{"compound": "Hf5FeSb2", "space_group": "I4/mcm", "method": "DFT (r2SCAN)", "E_f [eV/atom]": -0.44}
{"compound": "Pb23Sn8NbTe32", "space_group": "Cm", "method": "r2SCAN+rVV10", "E_f [eV/atom]": -0.41}
{"compound": "Sc2WO6", "space_group": "P42/mnm", "method": "DFT (r2SCAN)", "E_f [eV/atom]": -3.20}
{"compound": "Nb2SiTe4", "space_group": "P-1", "method": "r2SCAN+D4", "E_f [eV/atom]": -0.57}
{"compound": "HeMo54", "space_group": "P-4m2", "system": "NSP calculation", "method": "DFT (r2SCAN)", "E_f [eV/atom]": 0.10}
{"compound": "monoclinic InVO4", "space_group": "C2/m", "method": "DFT (PBEsol)", "E_f [eV/atom]": -2.07}
{"compound": "Zn7Ni8PdO16", "space_group": "R-3m", "method": "r2SCAN+U", "E_f [eV/atom]": -1.31}
{"compound": "YSc3O6", "space_group": "Ia-3", "method": "HSEsol", "E_f [eV/atom]": -3.80}
{"compound": "shandite-type Pd3Pb2Se2", "method": "DFT (r2SCAN)", "E_f [eV/atom]": -0.46}
{"compound": "LiHf3S6", "space_group": "P-31m", "method": "rev-vdW-DF2", "E_f [eV/atom]": -1.65}
{"compound": "Sr3Ni4As4", "space_group": "Immm", "method": "r2SCAN+rVV10", "E_f [eV/atom]": -0.65}
{"compound": "Pr2VO4(AsO4)", "space_group": "I-4m2", "method": "DFT (r2SCAN)", "E_f [eV/atom]": -2.89}
{"compound": "Mg31Ru32SbP32", "space_group": "Cm", "method": "DFT (PBEsol)", "E_f [eV/atom]": -0.65}
{"compound": "Pt5ZnSi", "space_group": "P4/mmm", "method": "DFT (r2SCAN)", "E_f [eV/atom]": -0.52}
{"compound": "Hf3Co8Cu", "space_group": "Cmcm", "method": "DFT (r2SCAN)", "E_f [eV/atom]": -0.23}
{"compound": "Bi24TcSb7Se48", "space_group": "Cm", "method": "r2SCAN+rVV10", "E_f [eV/atom]": -0.36}